DFT results

formula & system & functional & remark & reaction barrier referenced to the separately adsorbed reactants [eV] \\
\hline
reaction Rh(cod)(Cp)* + H* → Rh(cod)* + CpH* on Rh(111) precovered with 5.1 H per nm² & 1.57 nm² cell, cod: 1,5-cyclooctadiene & optB88-vdW//rev-vdW-DF2 & the same calculation in rev-vdW-DF2 missed its lab check on clean surfaces' barriers; the path may rise further; a lower path may have been missed; only an estimate, as no saddle converged & 0.77 \\
surface reaction Si2H6_ads + I_ads → SiH3SiH2_ads + HI_ads on Si-terminated NbSi2(10-12) & - & RPBE//rev-vdW-DF2 & only an estimate, as no saddle converged & 1.28 \\
the reaction CHCHCHCHCH* + O* → CHCHCCHCH* + OH* on Ni(111) & - & rev-vdW-DF2 & this method missed its lab check & 1.17 \\
reaction MoO2(CH3)Cl* + H* → MoO2Cl* + CH4* on the Mo(110) surface & - & optB88-vdW//rev-vdW-DF2 & the same calculation in rev-vdW-DF2 missed its lab check; the saddle is only one stage's, and another may be higher; DFT didn't follow the whole path & 0.92 \\
the reaction Zn(C2H5)2* + IrF6* → Zn(C2H5)2F* + IrF5* on Ir(111) & - & optB88-vdW//rev-vdW-DF2 & the same calculation in rev-vdW-DF2 missed its lab check; the path may rise further; only an estimate, as no saddle converged; a reactant or product has no intact minimum & 0.53 \\
reaction Ti(N(CH3)2)2Cl2* + SiI3* → Ti(N(CH3)2)2Cl* + SiClI3* on Si-terminated C54-TiSi2(111) & - & optB88-vdW//rev-vdW-DF2 & the same calculation in rev-vdW-DF2 missed its lab check; a lower path, on which other bonds change too, may exist; further bonds break past the saddle & 1.72 \\
reaction Ru(Me-amd)2(CO)2* + H* → Ru(Me-amd)(CO)2* + HMe-amd* on Ru(0001) precovered with 5.0 H per nm² & 1.59 nm² cell, HMe-amd: N,N'-dimethylacetamidine, Me-amd: N,N'-dimethylacetamidinate & rev-vdW-DF2 & this method missed its lab check on clean surfaces' barriers; the saddle has no imaginary mode on a rigid slab; the search may have missed a lower arrangement of the layer; the barrier may be too low, as DFT didn't follow the whole path; DFT didn't follow the whole path & 0.74 \\
reaction RhCl(CO)2* + Si* → Rh(CO)2* + SiCl* on Si-terminated MnP-type RhSi(011) (axes b < a < c) & - & optB88-vdW//rev-vdW-DF2 & the same calculation in rev-vdW-DF2 missed its lab check & 0.73 \\
elementary step Al(CH3)2* + Ti(CH3)Cl3* → Al(CH3)2Cl* + Ti(CH3)Cl2* on the Al-terminated (110) surface of γ-TiAl & - & RPBE//rev-vdW-DF2 & may include the slab's own magnetism; only an estimate, as no saddle converged & 0.45 \\
Pt(CH2CHCH2)* + H* → Pt* + CH3CHCH2* on the Si-terminated PtSi(011) surface (lattice parameters b < a < c) & - & RPBE//rev-vdW-DF2 & the saddle is mainly another motion than the bond's breaking & 1.53 \\
reaction CHCHCHCHC* + O* → CCHCHCHC* + OH* on the Co(0001) surface & - & r2SCAN+rVV10//rev-vdW-DF2 & the same calculation in rev-vdW-DF2 missed its lab check; its magnetic state may differ from rev-vdW-DF2's; the program warned about an electronic state & 1.02 \\
the reaction AlH(CH3)2Cl* + RhCl2* → Al(CH3)2Cl* + RhHCl2* on Al/Rh-terminated RhAl(110) & - & r2SCAN+rVV10//rev-vdW-DF2 & the same calculation in rev-vdW-DF2 missed its lab check; a bond is so stretched that an adsorbate may be little more than its pieces; close to its periodic image, so may depend on the cell's size; only an estimate, as no saddle converged; further bonds break past the saddle & 0.82 \\
Al(C2H5)2* + RuCl4* → Al(C2H5)2Cl* + RuCl3* on RuAl(100) (Al termination) & - & rev-vdW-DF2 & this method missed its lab check & 0.13 \\
reaction CuCl* + Al* → AlCl* + Cu* on Al-terminated θ-CuAl2(001) precovered with 15.7 Al per nm² & 1.46 nm² cell & optB88-vdW//rev-vdW-DF2 & the same calculation in rev-vdW-DF2 missed its lab check on clean surfaces' barriers; the surface itself rearranges; an adsorbed state may be short-lived; it may split as it lands; the barrier may be too low, as DFT didn't follow the whole path; only an estimate, as no saddle converged & 0.41 \\
TiCl4* + AlH3* → AlH3Cl* + TiCl3* on Al3Ti(110) (Al termination) & - & rev-vdW-DF2 & this method missed its lab check & 0.63 \\
reaction NH3* + Cl* → NH2* + HCl* on Mo/Si-terminated tetragonal MoSi2(110) & - & r2SCAN+rVV10//rev-vdW-DF2 & the same calculation in rev-vdW-DF2 missed its lab check & 1.55 \\
Si* + MoI4* → SiI* + MoI3* on Si-terminated Mo5Si3(110) & - & r2SCAN+rVV10//rev-vdW-DF2 & the same calculation in rev-vdW-DF2 missed its lab check & 0.64 \\
reaction Ti(N(CH3)2)2(NH2)* + H* → Ti(N(CH3)2)(NH2)* + HN(CH3)2* on N/Ti-terminated TiN(100) & - & r2SCAN+rVV10//rev-vdW-DF2 & the same calculation in rev-vdW-DF2 missed its lab check; the saddle is only one stage's, and another may be higher; DFT didn't follow the whole path & 1.54 \\
reaction CH2CHCHO* + O* → CHCHCHO* + OH* on the Cu(111) surface & - & RPBE//rev-vdW-DF2 & - & 0.94 \\
reaction Sc(MeCp)2* + H* → Sc(MeCp)* + MeCpH* on Al/Sc-terminated Al3Sc(111) & MeCpH: 1-methylcyclopentadiene & RPBE//rev-vdW-DF2 & the surface itself rearranges; only an estimate, as no saddle converged & 1.33 \\
HF* + O* → OH* + F* step on the Si-terminated (112) facet of tetragonal WSi2 & - & r2SCAN+rVV10//rev-vdW-DF2 & the same calculation in rev-vdW-DF2 missed its lab check; the surface itself rearranges; a lower minimum lies just before the saddle; the saddle is mainly another motion than the bond's breaking; the top lies below the separated reactants or products & -0.18 \\
step SiH4* + Cl* → SiH3* + HCl* on the Ni-terminated δ-Ni2Si(100) surface (axis setting b < a < c) & - & rev-vdW-DF2 & this method missed its lab check & 1.02 \\
the reaction Al(CH3)2Cl* + TaBr5* → Al(CH3)2BrCl* + TaBr4* on Al-terminated Al3Ta(110) & - & RPBE//rev-vdW-DF2 & further bonds break past the saddle & 1.08 \\
reaction Si3H8* + Br* → SiH3SiH2SiH2* + HBr* on Si-terminated ZrSi2(021) (axes c < a < b) & - & RPBE//rev-vdW-DF2 & a pose with a barely broken bond is lower & 1.73 \\